Task: estimate the DFT (LDA) result for O8TiV2W [Pm] (with the lattice vectors of Hf2WTiO8).
Answer: density of electronic states g(E) within roughly 0.4 eV on either side of the Fermi level 0.464 states/eV per atom, spin polarisation in the vicinity of the Fermi level 64.93 % and maximum atom-resolved spin moment 1.595 μB

Q: What does PBE+D4 give for Al2AsInSb2 [P3m1]?
A: The me* is 0.04 m₀.

Q: What does PET-MAD-S 1.6 (machine-learned potential) give for SnCdS2 [P4/mmm]?
A: The mean atomic volume is 22.4 Å^3/atom.

Q: What does DFT-PBE give for O6Sc3Y [R3]?
A: The computed electronic band gap is 4.31 eV.

Task: estimate the DFT-PBEsol result for Mo2CoS4 [C2/m] (+1% biaxial strain in the (001) plane).
Answer: longest center-to-vertex distance in the S coordination polyhedron 2.555 angstrom and εzz (z normal to the (001) plane) -0.754 %

Task: estimate the revPBE+D3(BJ) result for AuCuSn2 [P-3m1] (+1.5% uniaxial deformation along [1-100]).
Answer: mean atomic volume 20.1 Å^3/atom

Q: What does DFT (r2SCAN) give for TaW2 [Fmmm] (-0.75% biaxial strain in the (001) plane)?
A: The density of electronic states g(E) within roughly 0.2 eV on either side of the Fermi level is 0.428 states/eV per atom, the avg. Fermi velocity vF is 7.780 10⁵ m/s, the strain energy is 2.475 meV atom⁻¹ and the average in-plane normal stress (+ tensile, − compressive) is -3.312 GPa.

Task: estimate the PET-OMAD-S (machine-learned potential) result for NbP2Ta [Cm].
Answer: arithmetic mean of the Voigt and Reuss shear moduli 100.4 GPa, VRH-averaged elastic modulus E 255.8 GPa, polycrystalline Poisson's ratio ν (Hill average) 0.274, polycrystalline longitudinal elastic wave velocity vl 5.991 km/s, transverse elastic wave velocity in the polycrystal 3.342 km/s and θD^el 444.2 K

Q: What does r²SCAN+rVV10 give for ZnSiN2 [P-6m2]?
A: The density of electronic states g(E) within roughly 0.2 eV on either side of the Fermi level is 0.362 states/eV per atom.

Task: estimate the SevenNet-l3i5 (machine-learned potential) result for PbSi7C8 [P3m1].
Answer: elastic constant C44 88.75 GPa, polycrystalline Poisson's ratio ν (Hill average) 0.272, polycrystalline longitudinal elastic wave velocity vl 8.623 km/s, transverse elastic wave velocity in the polycrystal 4.828 km/s and θD^el 711.9 K

Q: What does PET-OMat-S (machine-learned potential) give for Fe2NiPt [Pmmm] ((010)-plane biaxial strain: +4.5%, cell clamped out of plane)?
A: The strain energy is 57.02 meV atom⁻¹ and the average in-plane normal stress (+ tensile, − compressive) is 15.15 GPa.

Task: estimate the PET-OMat-S (machine-learned potential) result for Cs4PbSe6Sn [Cm] (+1% (001) biaxial strain).
Answer: strain energy 0.459 meV atom⁻¹ and average in-plane normal stress (+ tensile, − compressive) 0.169 GPa

Task: estimate the DFT-PBEsol result for Ge3Ni8Si [Pmm2] (-0.75% uniaxial deformation along [010]).
Answer: mean atomic volume 11.2 Å^3/atom

Task: estimate the HSE06@PBE result for AlBNP [P-6m2] ((0001)-plane biaxial strain: +2%, cell clamped out of plane).
Answer: computed electronic band gap 0.49 eV

Q: What does DFT-PBEsol give for monoclinic copper germanium sulphide [Cc] (+1% (001) biaxial strain)?
A: The mean atomic volume is 18.2 Å^3/atom.

Q: What does PBE+D3(BJ) give for Zn2NCl [P3m1] (+3% biaxial strain in the (0001) plane, other dimensions held) (remark: without LO-TO splitting)?
A: The maximum zone-center phonon frequency (no LO-TO splitting) is 585 1/cm.